Simulation summary

We ran r2SCAN on the (10-10) surface of TaW3C4 (P-6m2) and found that its γ_surf is 3.51 J/m2.
When Cs2MgGeTe2S2 (P-42_1m) is calculated with HSEsol, the calculated Eg is 2.41 eV.
When NiTh2S4 (P2_1) is calculated with r²SCANh, the V/N is 21.5 A^3/atom.
When LiTeO3 (R3) is calculated with an optimally tuned hybrid with spin-orbit coupling, the calculated Eg is 2.92 eV.
We ran r²SCAN+rVV10 on the (010) face of LaI2Br (Cmcm) and found that its γ_surf is 0.12 J/m2.
When the (10-14) face of SmMoN3 (R3c) is calculated with r2SCAN (remark: may be polar), the γ_surf is 2.17 J/m2.
When LiSr2BiSe (P2_1/m) is calculated with r2SCAN, the clamped-ion permittivity ε∞ computed with the r2SCAN functional is 7.39.
We ran r2SCAN on Li2MgO2 (P-3m1) and found that its stabilisation energy of the self-trapped hole relative to the delocalised hole is 0.44 eV and its position of the hole polaron level relative to the valence band edge is 1.45 eV.
We ran r2SCAN on LaNbO4 (I41/a) and found that its optical permittivity ε_opt is 4.33, its lowest optical phonon frequency ω_opt(Γ) is 88 1/cm and its top of the phonon spectrum at Γ with the LO–TO correction applied is 822 1/cm.
When Ni3PdPt6B (Cmcm) is calculated with r2SCAN, the K0 is 215 GPa.
We ran r2SCAN on the (11-20) face of SrLaAlGeO6 (R3) and found that its γ_surf is 1.54 J/m2.
When wurtzite boron monoarsenide is calculated with HSE06's gap, shifted by Allen-Heine-Cardona theory (r²SCAN) and a learned potential's expansion (of a structure that only it relaxed), the renormalized bandgap at 300 K with phonons from r²SCAN is 1.65 eV.
We ran r2SCAN on RhSn11Ge3SbO32 (C2/m) and found that its magnetic moment per atom is 0.00 μ_B/atom.
When La2NiSi (Pmmn) is calculated with r2SCAN, the V/N is 24.1 A^3/atom.
We ran HSE06 on Cu3TaSe2S2 (Cmm2) and found that its calculated Eg (direct) is 3.15 eV.
We ran PBEsol on the (011) surface of YZrCu2 (Amm2) and found that its γ_surf is 1.51 J/m2.
We ran DD-r²SCANH with spin-orbit coupling on SbAs3Se6 (P2_1/m) and found that its calculated Eg is 0.85 eV.
We ran r2SCAN on NaLi2Al3Sb2Te2Br2 (P-4m2) and found that its clamped-ion permittivity ε∞ computed with the r2SCAN functional is 5.38.
We ran HSE06 on Rb4NaVWO4F8 (Cm) and found that its calculated Eg is 4.91 eV.
When Ba3MgTiWO9 (P6_3mc) is calculated with r2SCAN, the mass per unit volume is 6.53 g/cm^3, the decomposition energy ΔEd (compound minus competing phases) is 10 meV/atom and the cohesive energy is 6.20 eV/atom.
We ran r2SCAN on Li4Cd2P2Se (P-3m1) and found that its shear modulus of elasticity is 33 GPa and its Young's modulus (Y) is 80 GPa.
When Li7AsO2 (Fd-3m) is calculated with r2SCAN, the V/N is 10.8 A^3/atom.
We ran r²SCAN+rVV10 on the (10-2) face of Ge2WO2F6 (Pc) and found that its γ_surf is 0.14 J/m2.
We ran r2SCAN on Ti2FeCo3Si2 (Pn-3m) and found that its K0 is 223 GPa.
We ran r²SCAN+rVV10 on the (001) face of CuMg3AlTe5 (P1) and found that its γ_surf is 0.52 J/m2.
We ran r2SCAN on Na2CrGe8Te11 (P1) and found that its maximum local magnetic moment is 3.19 μ_B, its saturation magnetization is 0.04 T, its absolute spin polarisation at the Fermi level is 39 % and its lowest energy among non-FM spin configurations, referenced to FM is 18 meV per magnetic atom.
We ran r²SCAN+rVV10 on the (110) face of Al6As4S3 (Cmc2_1) and found that its γ_surf is 0.75 J/m2.
When Zn2RuCl6 (C2/m) is calculated with r²SCAN+rVV10, the magnetic moment per atom is 0.00 μ_B/atom.
We ran r2SCAN on CoPt2 (P6_3/mmc) and found that its saturation magnetization is 0.00 T, its absolute spin polarisation at the Fermi level is 0.00 % and its lowest energy among non-FM spin configurations, referenced to FM is -8 meV per magnetic atom.
When In3GaSe3 (Pnnm) is calculated with HSE06, the V/N is 27.7 A^3/atom.
We ran r²SCAN+rVV10 on Cu2SiSe3 (Cc) and found that its shear modulus of elasticity is 32 GPa and its Young's modulus (Y) is 83 GPa.
We ran HSE06 on Zn2(NH2)F3 (Amm2) and found that its calculated Eg (direct) is 3.64 eV.